- freestanding GaN thin film with (110) surfaces and 10 cation layers derived from the Fm-3m rocksalt structure, 2×2 cell, with 5 H2O taken up on each face per 50 Å² cell: PBEsol on r2SCAN+rVV10 geometries (remark: the same calculation in r2SCAN+rVV10 missed its lab check) specific surface energy (mean of both faces, relative to the crystal and free H2O at 0 K) -2.23 J/m²